Computed values

hcp yttrium (P6₃/mmc, hexagonal), (10-10) face, 15.6 Å slab; GGA-PBEsol; mean nearest-neighbour (NN) spacing 3.438 Å; film thickness (nucleus to nucleus) 13.33 Å; shortest nearest-neighbor distance 3.376 Å
NiSi₄Ti (R-3m, rhombohedral), (11-20) face, 3.6 Å slab; GGA-PBEsol; mean nearest-neighbour (NN) spacing 2.300 Å; film thickness (nucleus to nucleus) 2.116 Å; shortest nearest-neighbor distance 2.236 Å
Sn2Ge2H, sheet, with Cl for the outermost H; GGA-PBE; mean nearest-neighbour (NN) spacing 2.486 Å; out-of-plane distance between the outermost atoms 16.16 Å; substituent–host NN distance in the slab 2.351 Å
CuNi, (11-20)-cut slab, thickness ≈ 7 Å, indexed as {110} in the underlying cubic cell, Ru substituted for the outermost Cu; GGA-PBEsol; mean nearest-neighbour (NN) spacing 2.442 Å; out-of-plane distance between the outermost atoms 6.311 Å; substituent–host NN distance in the slab 2.488 Å
m-hafnium oxide, (010) face, 7.7 Å slab; GGA-PBEsol; mean nearest-neighbour (NN) spacing 2.008 Å; film thickness (nucleus to nucleus) 6.740 Å; shortest nearest-neighbor distance 1.913 Å
Rh2Cu3Al5 (Cm), (010) surface, 4.1 Å film; GGA-PBE; mean nearest-neighbour (NN) spacing 2.471 Å; film thickness (nucleus to nucleus) 2.512 Å; shortest nearest-neighbor distance 2.418 Å
cubic indium nitride, (110) face, 8.8 Å slab; GGA-PBEsol; mean nearest-neighbour (NN) spacing 2.111 Å; film thickness (nucleus to nucleus) 7.143 Å; shortest nearest-neighbor distance 2.054 Å
wolframite indium tantalate, (010) face, 17.4 Å slab; GGA-PBEsol; mean nearest-neighbour (NN) spacing 1.958 Å; film thickness (nucleus to nucleus) 16.05 Å; shortest nearest-neighbor distance 1.885 Å
FeNiSi₄ (R-3m, rhombohedral), (11-20) face, 7.6 Å slab; GGA-PBE (remark: doubtful); mean nearest-neighbour (NN) spacing 2.324 Å; film thickness (nucleus to nucleus) 5.918 Å; shortest nearest-neighbor distance 2.296 Å
HfNTi (Cmmm, orthorhombic), (010) face, 3.7 Å slab; GGA-PBEsol; mean nearest-neighbour (NN) spacing 2.084 Å; film thickness (nucleus to nucleus) 2.847 Å; shortest nearest-neighbor distance 2.056 Å
N₃NbTi₂ (Immm, orthorhombic), (001) face, 9.2 Å slab; GGA-PBE; mean nearest-neighbour (NN) spacing 2.082 Å; film thickness (nucleus to nucleus) 7.648 Å; shortest nearest-neighbor distance 2.008 Å
HfPtS2Se2 (Pm), sheet, 1 layer; r2SCAN+D3(BJ); mean nearest-neighbour (NN) spacing 2.470 Å; out-of-plane distance between the outermost atoms 3.205 Å; cell length a 3.645 Å; lattice parameter b 6.026 Å
CaGaN (P4/nmm, tetragonal), (100) face, 8.8 Å slab; GGA-PBEsol; mean nearest-neighbour (NN) spacing 2.004 Å; film thickness (nucleus to nucleus) 7.019 Å; shortest nearest-neighbor distance 1.789 Å
NiPS₄ (C2/m, monoclinic), 2D form, 1L; rVV10; mean nearest-neighbour (NN) spacing 2.105 Å; out-of-plane distance between the outermost atoms 3.513 Å; cell length a 7.320 Å; lattice parameter b 10.78 Å
PtRh (P4/mmm, tetragonal), (101) face, 11.3 Å slab; GGA-PBE; mean nearest-neighbour (NN) spacing 2.732 Å; film thickness (nucleus to nucleus) 8.989 Å; shortest nearest-neighbor distance 2.727 Å
manganese distannide (I4/mcm, tetragonal), (101) face, 6.2 Å slab; GGA-PBEsol; mean nearest-neighbour (NN) spacing 2.655 Å; film thickness (nucleus to nucleus) 4.760 Å; shortest nearest-neighbor distance 2.591 Å
MnNi₂P₂Sc (Pmc2₁, orthorhombic), (010) face, 20.6 Å slab; GGA-PBEsol; mean nearest-neighbour (NN) spacing 2.320 Å; film thickness (nucleus to nucleus) 19.48 Å; shortest nearest-neighbor distance 2.180 Å
Ge₂SSe (Pmc2₁, orthorhombic), 2D form, 4-layer slab; rev-vdW-DF2; mean nearest-neighbour (NN) spacing 2.488 Å; out-of-plane distance between the outermost atoms 18.80 Å; mean interlayer spacing ⟨d⟩ 5.391 Å
tantalum arsenide (I4₁md, tetragonal), (100) face, 6.9 Å slab; r²SCAN; mean nearest-neighbour (NN) spacing 2.556 Å; film thickness (nucleus to nucleus) 5.572 Å; shortest nearest-neighbor distance 2.447 Å
B₂FeNi (Pmn2₁, orthorhombic), (010) face, 5.1 Å slab; GGA-PBEsol; mean nearest-neighbour (NN) spacing 1.917 Å; film thickness (nucleus to nucleus) 3.967 Å; shortest nearest-neighbor distance 1.810 Å
Ta, (111) film, about 13 Å thick, with Au for the outermost Ta; GGA-PBEsol; mean nearest-neighbour (NN) spacing 2.750 Å; out-of-plane distance between the outermost atoms 11.77 Å; substituent–host NN distance in the slab 2.617 Å
CsRb4Ca2As3 (I4/mmm), (100) surface, 8.2 Å film; GGA-PBE; mean nearest-neighbour (NN) spacing 3.305 Å; film thickness (nucleus to nucleus) 7.704 Å; shortest nearest-neighbor distance 2.844 Å
palladium monosilicide (P4/nmm, tetragonal), (001) face, 20.1 Å slab; GGA-PBE; mean nearest-neighbour (NN) spacing 2.466 Å; film thickness (nucleus to nucleus) 18.28 Å; shortest nearest-neighbor distance 2.384 Å
diplatinum silicide (I4/mmm, tetragonal), (100) face, 9.8 Å slab; GGA-PBEsol; mean nearest-neighbour (NN) spacing 2.436 Å; film thickness (nucleus to nucleus) 7.998 Å; shortest nearest-neighbor distance 2.405 Å
AlCu (R-3m, rhombohedral), (10-10) face, 6.3 Å slab; GGA-PBEsol; mean nearest-neighbour (NN) spacing 2.477 Å; film thickness (nucleus to nucleus) 5.047 Å; shortest nearest-neighbor distance 2.452 Å
NaCl-type lanthanum arsenide, (001) face, 6.2 Å slab; GGA-PBE; mean nearest-neighbour (NN) spacing 2.985 Å; film thickness (nucleus to nucleus) 3.048 Å; shortest nearest-neighbor distance 2.985 Å
FeMnTe₂ (P-4m2, tetragonal), 2D form, 4-layer slab; rev-vdW-DF2; mean nearest-neighbour (NN) spacing 2.573 Å; out-of-plane distance between the outermost atoms 23.05 Å; mean interlayer spacing ⟨d⟩ 6.471 Å
Ba₂LaO₆Ta (C2/m, monoclinic), (010) face, 6.1 Å slab; GGA-PBE; mean nearest-neighbour (NN) spacing 2.151 Å; film thickness (nucleus to nucleus) 4.927 Å; shortest nearest-neighbor distance 1.868 Å
In₂PSb (R3m, rhombohedral), (11-20) face, 6.5 Å slab; GGA-PBEsol; mean nearest-neighbour (NN) spacing 2.609 Å; film thickness (nucleus to nucleus) 5.206 Å; shortest nearest-neighbor distance 2.514 Å
AlGaIn₄Se₆, 2D form; GGA-PBEsol; mean nearest-neighbour (NN) spacing 2.534 Å; out-of-plane distance between the outermost atoms 5.381 Å; cell length a 3.897 Å; lattice parameter b 20.30 Å; mean nearest-neighbour (NN) distance of gallium for a coordination number of 4 2.502 Å; mean nearest-neighbour (NN) distance of aluminum for a coordination number of 4 2.501 Å
CNTaZr (R3m, rhombohedral), (11-20) face, 9.6 Å slab; GGA-PBE; mean nearest-neighbour (NN) spacing 2.157 Å; film thickness (nucleus to nucleus) 8.051 Å; shortest nearest-neighbor distance 2.064 Å
MgAl2, (11-20) film, about 7 Å thick ({110} on the underlying cubic axes), with Sn for the outermost Al; DFT-LDA; mean nearest-neighbour (NN) spacing 2.828 Å; out-of-plane distance between the outermost atoms 6.083 Å; substituent–host NN distance in the slab 2.842 Å